Task: estimate the r2SCAN+rVV10 result for the reaction Mo(CO)6 → Mo(CO)5* + CO* at a full inhibitor layer of acetylacetone (enol) (bound by Hacac → C5H7O2* + ½ H2; 2.7 per nm²), less one molecule per cell, on W (110), bare (1.48 nm² of surface per supercell).
Answer: Bader net atomic charge of the reacting W at the saddle point 0.35 e, Bader net atomic charge of the reacting Mo at the saddle point 1.25 e and Bader net atomic charge of the reacting C at the saddle point 0.16 e